DFT results

r²SCAN on HSE06 geometries gives the C–O complex (C_i–O_i) in 4H-silicon carbide (4H polytype, charge -1, spin 1/2, about Cs symmetry, nucleus: C with 4 Si at 1.83 to 1.94 Å, 3.13 Å from the atom with the most spin, mean of 2 alike) (remark: in a test radical the isotropic part was over 25% off the all-electron value) an isotropic ¹³C hyperfine coupling constant of 25.8 MHz and a dipolar ¹³C hyperfine coupling constant T (A∥ = a_iso + 2T) of 2.53 MHz.